DFT results

[HSE06 on r2SCAN+rVV10 geometries] slab model of the monoclinic Hf0.5Zr0.5O2 (011) surface (P21/c, free-standing, 7 cation layers), Hf and Zr in alternate planes, bare (remark: not checked against measurements; the k-mesh can miss a band edge): electron affinity (E_vac − bulk E_C), higher-E_vac face = 2.05 eV, electron affinity χ of the lower-E_vac face, referenced to the bulk conduction band minimum = 1.62 eV
[HSE06 on r2SCAN+rVV10 geometries] slab model of the monoclinic ZrO2 (010) surface (P21/c, free-standing, 6 cation layers), 2×1 cell, bare (remark: not checked against measurements; the k-mesh can miss a band edge): electron affinity (EA) based on the bulk conduction band edge, averaged over the top and bottom surfaces = 3.60 eV
[one-shot HSE06 on r2SCAN+rVV10 orbitals and geometries] slab model of the monoclinic HfO2 (100) surface (P21/c, free-standing, 6 cation layers), with 2 HF taken up on each face per 27 Å² cell (remark: not checked against measurements; sensitive to the arrangement of H; the k-mesh can miss a band edge): electron affinity (EA) based on the bulk conduction band edge, averaged over the top and bottom surfaces = 2.95 eV
[one-shot HSE06 on r2SCAN+rVV10 orbitals and geometries] a free-standing (100) film of 6 cation layers cut from brookite (Pbca) TiO2, indexed on a 9.2 × 5.4 × 5.1 Å cell, with 3 H2O taken up on each face per 28 Å² cell (remark: not checked against measurements; some molecules are loosely bound and turn easily; sensitive to the arrangement of H; one-shot gaps come out too wide in this compound; the k-mesh can miss a band edge): electron affinity (EA) based on the bulk conduction band edge, averaged over the top and bottom surfaces = 3.30 eV